Computed values

Crystal & Functional & Remark & Formation energy (against BH3(g) and H2(g)) [eV] \\
\hline
cyclo-BBB adsorption structure on Ru(0001) & rev-vdW-DF2 & this method missed its lab check; some starts fell apart, so it may be short-lived & -3.15 \\